compound & system & functional & remark & segregation energy from a substitutional site in bulk NiSi (negative if bound) (most stable site) [eV] \\
\hline
carbon substituted on an Si site at the coincidence interface of Pnma NiSi(010) with Ta-terminated TaN(0001) in the WC structure & solute coverage 1 atom per 1.42 nm², 5:19 coincidence cell, 7.4° rotation, TaN strained 3.5% and -3% & DFT-r2SCAN & not checked against measurements; an idealized interface, with no sites tried inside the TaN; the solute relaxes over 1 Å off that site & -2.55 \\